DFT results

With LDA on r2SCAN+rVV10 geometries, we obtain for a wurtzite GaN(0001) capacitor with short-circuited Al(111) electrodes (8 cation planes thick, fcc Al strained to fit the film, single domain) (remark: not checked against measurements; an electrode reconstructed; an interface reacted; sensitive to the k-mesh) an out-of-plane electric field in the film (negative if it opposes the polarization) of 0.7 MV/cm.
Calculations on an O atom (bonded to 2 In and 1 Ga; 2.65 Å from the defect) at interstitial H (charge -1; as a hydroxyl; nearest metals Ga at 2.4 Å, In at 2.7 Å, In at 2.7 Å, In at 2.8 Å and In at 2.8 Å) in amorphous InGaZnO_x (In/Ga/Zn molar ratio 2/1/1) with DFT (r2SCAN) (remark: such values missed their lab check; a learned potential made the glass; metals trap two of the electrons, and in HSE06 such forms are almost never as stable as charge +1) yield a quadrupole coupling C_Q of ¹⁷O of 5.12 MHz and a field-gradient asymmetry η of 0.73.
With rev-vdW-DF2//r2SCAN+rVV10, we obtain for the reaction hexyne → C6H9* + H* (by C-H scission; hexyne = 3-hexyne) on bare Mo(110) surface (1.12 nm² cell) (remark: r2SCAN+rVV10 missed its lab check on barriers) an activation barrier (from the adsorbed state) of 0.49 eV and a transition-state energy (relative to the separated reactants) of -3.65 eV.
Calculations on an O atom (bonded to 3 In; 3.98 Å from the defect) at interstitial H (charge +1; as a hydroxyl; nearest metals In at 2.6 Å, In at 2.6 Å, In at 2.7 Å, In at 3.2 Å and In at 3.5 Å) in amorphous InGaZnO_x (In/Ga/Zn molar ratio 4/1/1) with DFT (r2SCAN) (remark: such values missed their lab check; a learned potential made the glass; the structure isn't a minimum in HSE06) yield a quadrupole coupling C_Q of ¹⁷O of 4.90 MHz and a field-gradient asymmetry η of 0.38.
With B2GP-PLYP-D3(BJ)//ωB97X-D3(BJ), we obtain for cleavage of the Ru(C4H6)(CO)2–CO bond in gas-phase Ru(C4H6)(CO)3 (ligand: butadiene) (remark: not checked against measurements) a bond dissociation energy at 0 K of 1.84 eV.
Calculations on an H atom (neighbours Ga at 1.81 Å (which has 4 O), In at 1.84 Å (4 O); nearest O at 2.31 and 2.39 Å) at interstitial H (charge -1; as H on metal; nearest metals Ga at 1.8 Å, In at 1.8 Å, Zn at 2.5 Å, In at 2.8 Å and Ga at 2.8 Å) in amorphous InGaZnO_x (In/Ga/Zn molar ratio 4/2/3) with DFT (r2SCAN) (remark: such values missed their lab check, which had only other elements; a learned potential made the glass; usually not the lowest form at this charge) yield a quadrupole coupling C_Q of ²H of 0.064 MHz and a field-gradient asymmetry η of 0.13.
With ωB97M(2)//PBE0-D3(BJ), we obtain for the gas-phase reaction GeH3(NHMe) → GeH2 + MeNH2 (remark: not checked against measurements) a reaction enthalpy at 298 K of 152.9 kJ/mol.
Calculations on wurtzite-type AlN containing Hf at 6.25% of cation sites and charge-balancing cation vacancies at 2.08% of cation sites ((0001) film at +2% biaxial strain, one quasi-random Al44Hf3N48 cell) with DFT (r2SCAN) (remark: not checked against measurements) yield a static permittivity perpendicular to c (at fixed strain) of 8.59 and a static permittivity along c (at fixed strain) of 10.58.